[r²SCAN] AlGa3P4 in P-43m, +2.4% biaxial strain in the (001) plane, other dimensions held: calculated VBM–CBM gap = 1.78 eV
[r²SCAN] SnGeO4 in P2/c, monoclinic, under biaxial strain of -1.2% in the (100) plane: frequency of the lowest Γ-point optical mode (negative values denote imaginary frequencies) = 158.6 cm^-1, average high-frequency dielectric constant = 4.144, directionally averaged long-wavelength refractive index = 2.036